When the reaction O-H* + Mo(NtBu)2(NMe2)2 → O-Mo(NtBu)2(NMe2)* + HNMe2 (Mo(NtBu)2(NMe2)2 = bis(tert-butylimido)bis(dimethylamido)molybdenum) at a full inhibitor layer of acetic acid (bound by AcOH + OH* → C2H3O2* + H2O; 3.4 per nm²), less one molecule per cell, on amorphous SiO2 with 4.1 OH per nm² (1.45 nm² cell, gas at 10 Pa) is calculated with transition-state theory on ωB97M-V//r2SCAN+rVV10 (remark: not checked against measurements; an unconfirmed saddle; one patch of a glass that a learned potential made; the slab has a lower form; with estimated vibrations), the Arrhenius activation energy of the reaction from the adsorbed state at 250 °C is 0.18 eV, the log10(k/s⁻¹) from the adsorbed state at 250 °C is 10.6, the log10(k_rev/s⁻¹) at 250 °C is 9.5 and the log10 of the reaction probability per surface collision at 250 °C is -0.3.